Calculated properties

According to r2SCAN, S substituting for Ni at the coincidence interface of Pnma NiSi(010) with Ta-terminated WC-type TaN(0001) (interfacial solute density of one atom per 1.42 nm², 5:19 surface cells in coincidence at 7.4°, TaN side strained by 3.5% and -3%) (remark: not checked against measurements; an idealized interface, with no sites tried inside the TaN; the host has moments that may be an artifact; the conductor would break within itself first) has a ΔE_seg (substitutional site in bulk NiSi → TaN fracture surface, < 0 if bound) of -6.51 eV.

At the B3LYP-D4/C-PCM with 12 explicit outer waters level, [Ni(C3H2O4)2(H2O)2]2- (solvent: water) (octahedral, triplet, ligand bound by 4 carboxyl O; ligand, in any protonation state: malonate) shows an average bond distance between Ni and the carboxyl O of the ligand of 2.058 Å, a mean Ni–O(water) bond distance of 2.123 Å, a number of H-bonds donated by the solute to the outer waters of 4 and a number of H-bonds accepted from outer-shell waters of 10.

According to optB88-vdW//rev-vdW-DF2, Al(Me-amd)(CH3)2 adsorbed on Co(0001) (Me-amd: N,N'-dimethylacetamidinate) (remark: the same calculation in rev-vdW-DF2 missed its lab check) has an E_ad (negative = bound) of -1.74 eV and an E_form using solid Al and CH4, NH3 and H2 gases as references of 2.56 eV.

At the ωB97M-V without VV10//ωB97X-D3(BJ) level, gaseous W(PH3) (name: (phosphine)tungsten) (remark: a ground state's spin is unsure) shows a μ of 3.26 D.